{"compound": "wurtzite Al0.67Sc0.33N containing 2.08 at.% boron relative to total cations", "system": "stress-free, one quasi-random Al31Sc16BN48 cell, uniform polarization reversal through the layered hexagonal structure", "method": "r²SCAN", "½ΔP on switching, c-axis component [μC/cm²]": 110.4}
{"compound": "ZrO2 (Pca2₁)", "system": "stress-free, uniform polarization reversal through the tetragonal structure", "method": "r²SCAN", "½ΔP on switching, c-axis component [μC/cm²]": 51.7}
{"compound": "wurtzite GaN containing 33.3 at.% yttrium relative to total cations", "system": "(0001) film at -1% biaxial strain, one quasi-random Ga32Y16N48 cell, uniform polarization reversal through the layered hexagonal structure", "method": "r²SCAN+rVV10", "½ΔP on switching, c-axis component [μC/cm²]": 111.6, "anion switching displacement relative to the cations (mean) [Å]": 1.230, "Z* of an anion averaged over its travel [e]": -2.97}
{"compound": "wurtzite Ga0.75Sc0.25N containing 16.7 at.% gadolinium relative to total cations", "system": "stress-free, one quasi-random Ga28Sc12Gd8N48 cell, uniform polarization reversal through the layered hexagonal structure", "method": "r²SCAN+rVV10", "½ΔP on switching, c-axis component [μC/cm²]": 104.4, "anion switching displacement relative to the cations (mean) [Å]": 1.121, "Z* of an anion averaged over its travel [e]": -3.03}
{"compound": "wurtzite Al0.67Sc0.33N containing 16.7 at.% gallium relative to total cations", "system": "(0001) film at -2% biaxial strain, one quasi-random Al24Sc16Ga8N48 cell, uniform polarization reversal through the layered hexagonal structure", "method": "PBEsol", "½ΔP on switching, c-axis component [μC/cm²]": 124.3}
{"compound": "HfO2 (Pca2₁)", "system": "(001) film at +3% biaxial strain, uniform polarization reversal through the tetragonal structure", "method": "LDA", "remark": "not checked against measurements; the tetragonal structure is no minimum here, so the path may pass by others", "½ΔP on switching, c-axis component [μC/cm²]": 46.7}
{"compound": "wurtzite Al0.75Sc0.25N with Mg on 12.5% of the cation sites and compensating vacancies on 4.17% of the N sites", "system": "stress-free, one quasi-random Al30Sc12Mg6N46 cell, uniform polarization reversal through the layered hexagonal structure", "method": "r²SCAN+rVV10", "½ΔP on switching, c-axis component [μC/cm²]": 99.2, "anion switching displacement relative to the cations (mean) [Å]": 0.981, "Z* of an anion averaged over its travel [e]": -3.05}
{"compound": "wurtzite GaN with Gd on 50% of the cation sites", "system": "stress-free, one quasi-random Ga24Gd24N48 cell, uniform polarization reversal through the layered hexagonal structure", "method": "PBEsol", "½ΔP on switching, c-axis component [μC/cm²]": 87.5}